Computed values

Q: What does r2SCAN give for La3RuIn (space group P63/mmc)?
A: The reflectance (450 nm) is 48 %, the reflectance (550 nm) is 49 %, the reflectance (633 nm) is 56 % and the reflectance (650 nm) is 58 %.

Q: What does r2SCAN give for Ba4CaSn3O12 (space group #229)?
A: The reflectance (450 nm) is 8 %, the reflectance (550 nm) is 6 %, the reflectance (633 nm) is 5 % and the reflectance (650 nm) is 4 %.

Q: What does r2SCAN give for Zr2IrPd (space group #11)?
A: The reflectance (450 nm) is 48 %, the reflectance (550 nm) is 52 %, the reflectance (633 nm) is 52 % and the reflectance (650 nm) is 53 %.

Task: estimate the r2SCAN result for Co3Ni (space group R-3m).
Answer: reflectance (450 nm) 60 %, reflectance (550 nm) 63 %, reflectance (633 nm) 67 % and reflectance (650 nm) 67 %

Task: estimate the r2SCAN result for Sc8GeTe4Se3 (space group #166).
Answer: reflectance (450 nm) 26 %, reflectance (550 nm) 32 %, reflectance (633 nm) 32 % and reflectance (650 nm) 32 %

Task: estimate the r2SCAN result for Y4Cu3O4S4 (space group #121).
Answer: reflectance (450 nm) 19 %, reflectance (550 nm) 15 %, reflectance (633 nm) 19 % and reflectance (650 nm) 19 %

Q: What does r2SCAN give for Hf3PtCu2Zn3 (space group P-62m)?
A: The reflectance (450 nm) is 56 %, the reflectance (550 nm) is 63 %, the reflectance (633 nm) is 55 % and the reflectance (650 nm) is 53 %.

Q: What does r²SCAN+rVV10 give for Eu5Sn2As6 (space group #55)?
A: The reflectance (450 nm) is 38 %, the reflectance (550 nm) is 35 %, the reflectance (633 nm) is 35 % and the reflectance (650 nm) is 35 %.